Within r²SCAN, Ag2SiTe3 (010) (Cc, monoclinic) (t_film = 19.9 Å) is found to have a surface energy σ of 0.28 J m⁻².

Sb incorporated on the Se sublattice (6-fold site) in BaMnZnSe3 (Cmcm, orthorhombic) (sublattice concentration 1/18) was studied in r2SCAN50 (remark: not the ground state), where its M_tot per cell equals 29 μB and its largest local spin magnetic moment μ_spin equals 4.649 μB.